| compound | space group | theory | result |
|---|---|---|---|
| ScNi₉Sn₂ | P4/mmm | r2SCAN | field gradient Vzz (Sc) 0.84 ×10²¹ V/m²; field gradient's asymmetry (Sc) 0.00; quadrupole coupling size (Sc) 4.49 MHz; highest NQR line (Sc) 0.962 MHz; field gradient Vzz (Sn) 0.37 ×10²¹ V/m²; field gradient's asymmetry (Sn) 0.00 |
| EuIn₂As₂ | P6₃/mmc | r2SCAN+rVV10 | reflectance (450 nm) 44 %; reflectance (550 nm) 38 %; reflectance (633 nm) 34 %; reflectance (650 nm) 34 % |
| Dy₂Ni₃Si₅ | Ibam | r2SCAN | plasma frequency 3.32 eV; rms Fermi velocity 5.18 ×10⁵ m/s; resistivity times mean free path 24.9 ×10⁻¹⁶ Ω m²; lowest plasma frequency 2.63 eV; highest plasma frequency 3.69 eV; resistivity times mean free path along best axis 20.1 ×10⁻¹⁶ Ω m² |
| ZrSiSb₂ | Pm | r2SCAN | resistivity times mean free path along worst axis 423 ×10⁻¹⁶ Ω m² |
| MgVB₃ | Cmcm | r2SCAN | colour CIELAB (L*) 75; colour CIELAB (a*) 4; colour CIELAB (b*) 2; colour CIELAB (C*) 5 |
| LiH₂F₃ | Pnma | r2SCAN+rVV10 | mean Bader basin volume (Li) 2.9 Å³; mean Bader basin volume (H) 0.8 Å³; mean Bader basin volume (F) 14.4 Å³ |
| NiCo₃O₈ | C2/m | r2SCAN+U | computed band gap 1.42 eV |
| Zr₂Cd | I4/mmm | r2SCAN | nearest neighbours (Cd–Cd) 3.09 Å; nearest neighbours (Zr–Zr) 3.09 Å |
| ZrInBi | P4/nmm | r2SCAN+rVV10 | formation energy -0.32 eV per atom |
| Mg₂SiSe₄ | Pnma | r2SCAN | shear modulus 26.6 GPa; Young's modulus 67.6 GPa; Poisson ratio 0.27; density 3.97 g/cm³; hydrostatic bulk modulus 48.4 GPa; universal anisotropy index 0.31 |
| Pd4Au4Bi | I4/mmm | r2SCAN | states at Fermi level with spin-orbit coupling 0.36 per eV per atom |
| Sc₃Te₂Se₂ | C2/m | r2SCAN+rVV10 | electrons per atom (filled shells, Sc 3d) 1.8; band centre from the Fermi level (filled shells, Sc 3d) -3.49 eV; electrons per atom (filled shells, Te 5s) 1.7; band centre from the Fermi level (filled shells, Te 5s) -12.22 eV; electrons per atom (filled shells, Te 5p) 4.7; band centre from the Fermi level (filled shells, Te 5p) -3.78 eV |
| Zr₅SbP₂ | I4/mcm | r2SCAN | elastic constant (C11) 259 GPa; elastic constant (C12) 71.3 GPa; elastic constant (C13) 84.4 GPa; elastic constant (C33) 236 GPa; elastic constant (C44) 87.3 GPa; elastic constant (C66) 83.0 GPa |
| MnPdPt₂ | I4/mmm | r2SCAN | absorption of a small sphere in water (400 to 700 nm) 12 μm²/μm³; absorption of a small sphere in water (700 to 1350 nm) 3.9 μm²/μm³ |
| HfTiNi₂Ge₄ | P4mm | r2SCAN | nearest neighbours (Ni–Ge) 2.37 Å; nearest neighbours (Ge–Ge) 2.63 Å; nearest neighbours (Ti–Ge) 2.73 Å; nearest neighbours (Hf–Ge) 2.77 Å |
| Pt12CuSn3 | P4/mmm | r2SCAN | unscreened plasma energy of free electrons 3.00 eV; least unscreened plasma energy over polarisations 1.75 eV; lowest plasmon 22.65 eV; plasmonic quality −ε1/ε2 at 633 nm 0.01; sunlight absorbed by an opaque piece 39 %; daylight through a 10 nm film 14 % |